Calculated properties

HSE06 on r²SCAN geometries run on amorphous Ga-Zn oxide (Ga:Zn = 1:5), 12 Ga atoms, defect-free, quenched sample 5 (remark: such values missed their lab check; a learned potential made the glass) finished: all-site mean magnitude of C_Q (eQV_zz/h) for ⁷¹Ga = 14.2 MHz
DFT (r2SCAN) run on amorphous InGaZnO_x (In/Ga/Zn molar ratio 3/2/1), 24 Ga atoms, quenched structure 5, no defects (remark: such values missed their lab check; a learned potential made the glass) finished: all-site mean magnitude of C_Q (eQV_zz/h) for ⁷¹Ga = 14.4 MHz, mean absolute ⁷¹Ga quadrupolar coupling constant C_Q over the 17 sites coordinated by 4 O atoms = 13.0 MHz, mean absolute ⁷¹Ga quadrupolar coupling constant C_Q over the 5 sites coordinated by 5 O atoms = 19.0 MHz
DFT (r2SCAN) run on amorphous gallium-zinc oxide (2:1 Ga:Zn), 48 Ga atoms, quenched structure 8, no defects (remark: such values missed their lab check; a learned potential made the glass) finished: all-site mean magnitude of C_Q (eQV_zz/h) for ⁷¹Ga = 15.1 MHz, mean absolute ⁷¹Ga quadrupolar coupling constant C_Q over the 38 sites coordinated by 4 O atoms = 15.8 MHz, mean absolute ⁷¹Ga quadrupolar coupling constant C_Q over the 10 sites coordinated by 5 O atoms = 12.4 MHz
HSE06 on r²SCAN geometries run on amorphous In-Ga oxide (In:Ga = 1:2), 48 Ga atoms, defect-free, quenched sample 7 (remark: such values missed their lab check; a learned potential made the glass) finished: all-site mean magnitude of C_Q (eQV_zz/h) for ⁷¹Ga = 17.5 MHz, mean absolute ⁷¹Ga quadrupolar coupling constant C_Q over the 31 sites coordinated by 4 O atoms = 18.0 MHz, mean absolute ⁷¹Ga quadrupolar coupling constant C_Q over the 14 sites coordinated by 5 O atoms = 17.0 MHz, mean absolute ⁷¹Ga quadrupolar coupling constant C_Q over the 3 sites coordinated by 6 O atoms = 15.6 MHz